| Formula | Theory | Remark | Substitution energy referenced to solid α-Sn and solid Mo [eV] |
|---|---|---|---|
| Sn in place of one Mo atom 4.1 Å below the Si-terminated Mo3Si(110) surface | r2SCAN+rVV10 on rescaled rev-vdW-DF2 geometries | the same calculation in rev-vdW-DF2 missed its lab check on pure metals | 2.95 |